With r2SCAN+U, we obtain for CuF$_{6}$FeRb$_{2}$ (space group No. 139) a density of 4.65 g cm⁻³ and a formation energy ΔE$_{cp}$ relative to the most competing phases of 23 meV atom⁻¹.

Calculations on NaSc2InS4 (space group P2/m) with r2SCAN+rVV10 yield a density of 3.47 g cm⁻³ and a cohesion energy of 4.81 eV atom⁻¹.

With PBE, we obtain for L12 HfPt3 (space group Pm-3m) a density of 19.29 g cm⁻³, a cohesion energy of 6.83 eV atom⁻¹ and a N(E$_{F}$) of 0.05 per eV per atom.

With r2SCAN+rVV10, we obtain for In$_{2}$MgSe$_{4}$ (space group No. 63) a density of 4.71 g cm⁻³ and a cohesion energy of 3.43 eV atom⁻¹.

With r2SCAN+rVV10, we obtain for AlNa$_{3}$S$_{3}$ (space group No. 5) a density of 2.05 g cm⁻³, a formation energy ΔE$_{cp}$ relative to the most competing phases of 33 meV atom⁻¹ and a cohesion energy of 3.71 eV atom⁻¹.

With r2SCAN+rVV10, we obtain for TaNbH2Se4 (space group P-6m2) a density of 7.23 g cm⁻³, a formation energy ΔE$_{cp}$ relative to the most competing phases of -1 meV atom⁻¹ and a cohesion energy of 4.70 eV atom⁻¹.

With r2SCAN, we obtain for CeK$_{2}$O$_{8}$P$_{2}$ (space group No. 141) a density of 3.25 g cm⁻³, a formation energy ΔE$_{cp}$ relative to the most competing phases of 26 meV atom⁻¹ and a cohesion energy of 5.49 eV atom⁻¹.

With r2SCAN, we obtain for BeO$_{3}$Si (space group No. 122) a density of 2.77 g cm⁻³, a formation energy ΔE$_{cp}$ relative to the most competing phases of 104 meV atom⁻¹ and a cohesion energy of 6.31 eV atom⁻¹.

With r2SCAN+U, we obtain for Be2Ti5O12 (space group P2/m) a density of 3.93 g cm⁻³ and a formation energy ΔE$_{cp}$ relative to the most competing phases of 90 meV atom⁻¹.

With r2SCAN, we obtain for Mn4FeAl8 (space group Immm) (no spin) a density of 4.99 g cm⁻³, a cohesion energy of 3.58 eV atom⁻¹ and a N(E$_{F}$) of 1.38 per eV per atom.

With r2SCAN, we obtain for Ti3AlC (space group Pm-3m) a density of 4.19 g cm⁻³, a formation energy ΔE$_{cp}$ relative to the most competing phases of -15 meV atom⁻¹, a cohesion energy of 5.72 eV atom⁻¹ and a N(E$_{F}$) of 0.53 per eV per atom.

With PBE, we obtain for CsF$_{6}$I (space group No. 63) a density of 2.07 g cm⁻³, a formation energy ΔE$_{cp}$ relative to the most competing phases of 14 meV atom⁻¹ and a cohesion energy of 3.07 eV atom⁻¹.

With r2SCAN+rVV10, we obtain for I$_{3}$La (space group No. 148) a density of 4.55 g cm⁻³ and a cohesion energy of 3.85 eV atom⁻¹. Experimentally, I3La (Cmcm) has a cohesive energy of 3.67 eV per atom (heats of formation). Experimentally, I3La (orthorhombic, Cmcm) has a density of 5.6 g/cm³ (298 K).

Calculations on Ba2MnCu3Sb4 (space group P-4m2) with PBE yield a density of 6.61 g cm⁻³, a cohesion energy of 3.31 eV atom⁻¹ and a N(E$_{F}$) of 0.42 per eV per atom.

With r2SCAN+U, we obtain for Fe$_{2}$O$_{3}$ (space group No. 2) a density of 4.83 g cm⁻³. As measured, Fe2O3 (α (hematite), R-3c) has a density of 5.26 g/cm³.

With r2SCAN, we obtain for NiOsRe$_{2}$ (space group No. 40) a density of 19.23 g cm⁻³, a cohesion energy of 7.03 eV atom⁻¹ and a N(E$_{F}$) of 0.50 per eV per atom.